Simulation summary

Within LDA+SOC, GaAl3As2PSb (Pm) (remark: doubtful: it includes the strain energy of another functional's geometry) is found to have an energy relative to the composition-weighted average of GaAl₃As₃Sb and GaAl₃P₃Sb in their Amm2 forms of 0.870 meV/atom.